First-principles data

| crystal | theory | Hf–H internuclear separation for the new bond in the first-listed product [Å] | Mayer bond order of the new Hf-H bond in the first product | Hirshfeld atomic charge of hafnium in product 1 [e] | Si-I distance (new bond, second product) [Å] | Si-I Mayer BO (bond formed, product 2) | Hirshfeld atomic charge of Si in the second reaction product [e] |
|---|---|---|---|---|---|---|---|
| HfHI$_3$ + SiH$_4$ → HfH$_2$I$_2$ + SiH$_3$I (gas-phase ligand exchange) | ωB97X-D3(BJ) | 1.83 | 0.98 | 0.55 | 2.42 | 1.14 | 0.28 |